DFT results

InGaZnO4 in a low-density amorphous state at 5.24 g/cm³, O atom (bonded to 4 In; 3.81 Å from the defect) at an O vacancy holding one H (charge -1; as H on metal; the missing O was bonded to 1 In and 2 Zn; nearest metals Zn at 1.9 Å, In at 2.4 Å, Zn at 2.8 Å, Ga at 3.2 Å and Ga at 3.4 Å) / HSE06 on r2SCAN geometries (remark: such values missed their lab check; a learned potential made the glass; metals trap two of the electrons, and in HSE06 such forms are almost never as stable as charge +1; the sign means little, as η is near 1) / ¹⁷O QCC (C_Q) 2.65 MHz